First-principles data

HSE06 gives Ru2Al2Ge [P-3m1, no. 164] a cell volume per atom of 15.2 Å³ per atom.
PET-OMat-S (machine-learned potential) gives CaGaAlSe4 [Cmcm, no. 63] a cell volume per atom of 27.1 Å³ per atom.
HSEsol predicts that NiAlGe [F-43m, no. 216] (+2.4% uniaxial deformation along [110]) has a min. optical phonon freq. at Γ (imag. as negative) of 204.2 1/cm.
r²SCAN gives NbTi2CN2 [Amm2, no. 38] a density ρ of 6.053 g/cm³, a mean distance to the closest neighbouring atom of 2.187 angstrom, a unit-cell edge length a of 2.750 angstrom, a unit-cell edge length b of 2.958 angstrom, a cell length c of 15.43 angstrom and an average of the 6 shortest interatomic distances from the Ti site of 2.192 angstrom.
r2SCAN+D4 predicts that MgLu3O [Pm-3m, no. 221] (+2% equibiaxial strain in (111)) has a near-Fermi-level density of states (DOS, window half-width ≈ 0.2 eV) of 0.508 states/eV per atom.
r2SCAN+SOC gives TiWRhAl3 [Amm2, no. 38] (remark: doubtful: it includes the strain energy of another functional's geometry) a formation energy of -0.46 eV atom⁻¹.
r²SCAN predicts that RbScTe2 [R-3m, no. 166] (+1% uniaxial deformation along [1-100]) has a cell volume per atom of 34.5 Å³ per atom.
r2SCAN+D3(BJ)-ATM gives Sr2ScO3Cl [P4/nmm, no. 129] an average ε_∞ of 3.568, a polarization-averaged long-wavelength refractive index of 1.889 and a birefringence (n_e − n_o) of -0.010.
PBEsol predicts that Lu2PtAl3 [R-3m] has a resistivity–mean free path product in the basal plane of 13.47 10⁻¹⁶ Ω m², a (ρλ)_c of 11.15 10⁻¹⁶ Ω m², a Hill-averaged Poisson ratio of 0.252, a speed of sound (longitudinal, polycrystalline) of 4.585 km/s, an aggregate shear-wave velocity V_S of 2.640 km/s and an elastic Debye temperature θ_D of 332.4 K.
MN12-SX predicts that KBa2BiO5 [Immm] (-2% biaxial strain in the (010) plane) has a theoretical lowest direct band-gap energy E_dir of 3.221 eV.
PBEsol gives Ag3Ga [Pm-3m, no. 221] (+0.8% equibiaxial strain in (111)) a min. optical phonon freq. at Γ (imag. as negative) of 87.42 1/cm.
HSE06 predicts that Mn2CoGa [F-43m, no. 216] (+3.6% equibiaxial strain in (001)) has a min. optical phonon freq. at Γ (imag. as negative) of -396.2 1/cm.
PBEsol gives BaSO4 [Cmcm, no. 63] a B_0 of 48 GPa. Experiment gives BaSO4 (barite, Pnma) a bulk modulus of 58.2 GPa (single crystal, 298 K, adiabatic).
r²SCAN gives ordered Ga0.5Al0.5P [R-3m, no. 166] (+2% equibiaxial strain in (0001)) a min. optical phonon freq. at Γ (imag. as negative) of 62.95 1/cm.
HSE06 gives InAl3N3P [P3m1, no. 156] a formation energy of -0.66 eV atom⁻¹.
GAM predicts that NaLuAs2O6 [R3, no. 146] has an average ε_∞ of 5.072 and a polarization-averaged long-wavelength refractive index of 2.252.